Computed values

* V_O defect in the interface region of a-ZrO$_2$ on a-Al$_2$O$_3$, a-ZrO$_2$ side, 0.6 Å from interface 2, local coordination 1 Al + 3 Zr: TASK (remark: one site in one model; a nearby site is lower; a lower state of another sort isn't counted; a lower structure may be missing; the same calculation in HSE06 missed its lab check) E$_t$ − E$_v$ (+2/0), a-ZrO$_2$ 3.07 eV